Formula & Case & Method & Remark & Core-level Zn 2p binding-energy shift (relative to its element's mean in the defect-free film) [eV] \\
\hline
amorphous InGaZnO4 of low density (4.75 g/cm³) & Zn atom (neighbours O at 1.82, 1.89 and 2.06 Å; nearest metal Ga at 2.97 Å; 1.95 Å from the defect) at an O vacancy (charge +2; the missing O was bonded to 1 In, 1 Ga and 2 Zn; nearest metals Zn at 2.0 Å, Ga at 2.1 Å, Zn at 2.1 Å, In at 2.9 Å and Zn at 3.1 Å) & r2SCAN ΔSCF & not checked against measurements; a learned potential made the glass; without the cell's charged background, about 0.2 eV higher per unit of positive charge & 1.29 \\